Task: estimate the harmonic transition-state theory on rev-vdW-DF2 result for the reaction Ni(iPr-amd)2* → Ni(iPr-amd)* + iPr-amd* on Al-terminated NiAl(100) (iPr-amd: N,N'-diisopropylacetamidinate) (remark: this method missed its lab check on barriers; an adsorbed state has a lower form, perhaps behind a barrier; the path may rise further; only an estimate, as no saddle converged).
Answer: log10(k$_f$/s⁻¹) at 200 °C 8.6, log10(k$_f$/s⁻¹) at 300 °C 9.2 and log10(k$_f$/s⁻¹) at 400 °C 9.6

Q: What does harmonic transition-state theory on rev-vdW-DF2 give for the reaction Ru(chd)(CO)* → Ru(chd)* + CO* on Ru(0001) (chd: 1,3-cyclohexadiene) (remark: this method missed its lab check on barriers; an adsorbate's ring lies on the surface, and has nearly left its metal)?
A: The log10(k$_f$/s⁻¹) at 200 °C is 7.9, the log10(k$_f$/s⁻¹) at 300 °C is 9.0 and the log10(k$_f$/s⁻¹) at 400 °C is 9.7.

Q: What does harmonic transition-state theory on RPBE//rev-vdW-DF2 give for the dissociation step *COOH → *CO + *OH on the (100) facet of Ir?
A: The log10(k$_f$/s⁻¹) at 200 °C is 8.5, the log10(k$_f$/s⁻¹) at 300 °C is 9.4, the log10(k$_f$/s⁻¹) at 400 °C is 10.1 and the log10 of the reverse rate constant in s⁻¹ at 300 °C, per site at unit coverages is 2.0.

Task: estimate the harmonic transition-state theory on rev-vdW-DF2 result for the reaction Hf(CH3)Cp2* → HfCp2* + CH3* on Si-terminated HfSi(210) (axes b < c < a) (remark: this method missed its lab check on barriers).
Answer: log10(k$_f$/s⁻¹) at 200 °C 2.6, log10(k$_f$/s⁻¹) at 300 °C 4.5, log10(k$_f$/s⁻¹) at 400 °C 5.8 and log10 of the reverse rate constant in s⁻¹ at 300 °C, per site at unit coverages 11.4